Computed values

RPBE gives the TaNbSe3(0 1 0) surface [#11] (slab thickness = 5.2 Å) a CBM depth below vacuum of 4.16 eV. PBE predicts that the (010) surface of Hf2ZrTiO8 [Cmm2] (6.8 Å film) has a CBM depth below vacuum of 3.87 eV. PBE0@PBE gives a 2D sheet of Pb5SnO6 [#6] (1-layer) (remark: doubtful) a CBM depth below vacuum of 1.37 eV. r²SCAN+D3(BJ) predicts that a 2D sheet of Hf3SSe3Te2 [#8] (2 ML) has a CBM depth below vacuum of 4.83 eV. PBEsol gives the RuTe2(0 0 1) surface [#205] (slab thickness = 12.9 Å) a CBM depth below vacuum of 4.60 eV. PBE+D3(BJ) predicts that a 2D sheet of PtS2 [#164] (1-layer) has a CBM depth below vacuum of 4.52 eV. HSE06@PBE gives the (100) surface of RbKS3 [Cmc21] (11.0 Å film) a CBM depth below vacuum of 2.81 eV. HSE06@PBE predicts that a sheet of r-BN [R3m] (3 layers) (remark: doubtful) has a CBM depth below vacuum of 1.14 eV. Experiment gives BN (cubic, F-43m) an electron affinity of -0.3 eV. r²SCAN+rVV10 predicts that a sheet of Sn2SSe [P21/m] (1 layer) has a CBM depth below vacuum of 3.35 eV. HSE06@PBE predicts that the (11-20) surface of MgGeN2 [P3m1] (4.8 Å film) has a CBM depth below vacuum of 4.05 eV. PBEsol predicts that the Ge2Si3(0 0 1) surface [#12] (H-capped slab of thickness 5.3 Å) has a CBM depth below vacuum of 3.26 eV. PBE predicts that the (010) surface of γ-Y2Si2O7 [P21/c] (10.8 Å film) has a CBM depth below vacuum of 2.19 eV. LDA predicts that a 2D sheet of WMoSe4 [#51] (2 ML) has a CBM depth below vacuum of 4.15 eV. PBE predicts that the Ta2O5(0 1 0) surface [#65] (slab thickness = 6.5 Å) has a CBM depth below vacuum of 3.67 eV. In experiments on Ta2O5 (phase not stated), the electron affinity is 3.3 eV. PBE predicts that the BaS(11-20) surface [#194] (slab thickness = 8.7 Å) has a CBM depth below vacuum of 1.98 eV. In experiments on BaS (cubic, Fm-3m), the electron affinity is 0.84 eV (800 K). r2SCAN predicts that a (1 1 0)-oriented surface of behierite (BTaO4) (slab thickness = 13.2 Å) has a CBM depth below vacuum of 4.54 eV.